{"compound": "cubic Y₂O₃", "space_group": "No. 206", "system": "Ca–F defect pair (Ca_Y–F_O), charge -1, spin 1/2, on the Y site with 6 O at a mean 2.28 Å, about C1 symmetry, nucleus: Y with 5 O at 2.23 to 2.35 Å and 1 F at 2.34 Å, with the most spin", "method": "HSE06", "remark": "hardly checked against measurements for such a metal; the orbital term is left out, and may be large; the isotropic part lacks core polarization", "smallest-magnitude principal component of A(⁸⁹Y) [MHz]": -31.6, "intermediate-magnitude principal component of A(⁸⁹Y) [MHz]": -32.7, "⁸⁹Y principal hyperfine coupling constant (largest in magnitude) [MHz]": -42.3}